Calculated properties

tetragonal F1 H2 K1 Mg1 (space group P4/mmm)
functional: HSE
theoretical band gap: 4.33 eV

cubic As1 Li1 Te2 (space group Fd3̄m)
functional: G0W0 with spin-orbit coupling
theoretical band gap: 1.17 eV

LiClF2 (space group R-3m)
functional: DD-r2SCANH
theoretical band gap: 5.64 eV

rhombohedral Bi1 I3 Xe1 (space group R3m)
functional: r2SCAN+rVV10
theoretical band gap: 1.27 eV

cubic O6 Pd1 Ra2 Zr1 (space group Fm3̄m)
functional: r²SCAN
theoretical band gap: 1.27 eV

orthorhombic Br1 Cu1 Hg1 S1 (space group Pmma)
functional: r2SCAN+D4
theoretical band gap: 0.91 eV

tetragonal Cl4 I2 Rb2 Te1 (space group I4/m)
functional: HSE
theoretical band gap: 2.39 eV

rhombohedral H3 Hf1 Ti1 (space group R3m)
functional: GGA-PBEsol
theoretical band gap: 0.00 eV

Cs2TlSbI6 (space group I4/m)
functional: an optimally tuned hybrid with spin-orbit coupling
theoretical band gap: 1.29 eV

MgGaCl3 (space group R-3)
functional: HSE
theoretical band gap: 4.37 eV

monoclinic K1 N3 Si2 (space group P2₁/c)
functional: HSE
theoretical band gap: 4.50 eV

monoclinic Lu1 O6 Pb2 Sb1 (space group P2₁/c)
functional: r²SCAN
theoretical band gap: 3.11 eV